r2SCAN+rVV10 gives monolayer SnSe in the SnS structure (coherent single-domain switching under +1% biaxial strain, lattice vectors fixed) (remark: not checked against measurements) a switching energy barrier of 81.72 meV per 4-atom cell.
GGA-PBEsol predicts that monolayer GeSe in the SnS structure (coherent single-domain switching under -1% biaxial strain, lattice vectors fixed) (remark: not checked against measurements) has a switching energy barrier of 16.68 meV per 4-atom cell.
DFT-LDA predicts that monolayer GeS in the SnS structure (coherent single-domain switching under +2% biaxial strain, lattice vectors fixed) (remark: not checked against measurements) has a switching energy barrier of 100.62 meV per 4-atom cell.